| Compound | Space group | System | Theory | Remark | Log10 of the solubility in C atoms per host atom (100 °C) | Log10 of the solubility in C atoms per host atom (400 °C) |
|---|---|---|---|---|---|---|
| cubic Pd | Fm3̄m | carbon interstitial, P_CH₄ = P_H₂ = 1 bar, solid solution only, compounds not considered | r2SCAN+rVV10 on rescaled r2SCAN geometries | the same calculation in r2SCAN missed its lab check on heats of solution; run without spin, though r2SCAN would give the crystal moments | -11.3 | -3.9 |